Computed values

At the r2SCAN meta-GGA level, Cr₃Se₃S [Cm] (remark: metallic, and in good metals electrons carry most of the heat) shows a bulk modulus divided by modulus of rigidity of 1.94, a longitudinal sound velocity of 4.85 km/s, a S-wave velocity V_S of 2.68 km/s, a mean sound velocity v_m of 2.99 km/s, a θ_D of 331 K and a lower limit of lattice thermal conductivity of 0.79 W/(m K).